Calculated properties

quadruple perovskite HoCu3Fe4O12 by r2SCAN+U (remark: without LO-TO splitting) -> highest phonon wavenumber at q = 0 (without LO–TO splitting) 612 cm-1